First-principles data

[WC] orthorhombic NiPtFe₂ (No. 47), (110) surface, film thickness 4.2 Å: density of states N(E) averaged over approximately EF ± 0.2 eV = 1.063 states/eV per atom, electron spin polarization in an energy window around EF = -61.46 %, largest on-site spin moment = 2.918 μB
[DFT-PBE] B2 CoTi (Pm-3m), (110) surface, 6.3 Å film (remark: doubtful): density of states N(E) averaged over approximately EF ± 0.2 eV = 0.753 states/eV per atom, electron spin polarization in an energy window around EF = 3.24 %